Formula  Space group  Functional  Remark  Excess enthalpy over a mechanical mixture of Cmc21 Mg2SiO4 and Cmc21 Zn2SiO4 [meV atom⁻¹]
MgZnSiO4  Cmc21  rigid-ion Morse (force field)  doubtful: the cell and its end members may not have kept one structure  10.96